First-principles data

Formula & Case & Method & Remark & Distance from Y to its nearest atom [Å] \\
\hline
interstitially incorporated Y in H-containing amorphous SiOCN (11% H) & charge +1, mean over cells' lowest sites & r2SCAN meta-GGA & this method missed its lab check; the glass is a bond-switching model & 2.04 \\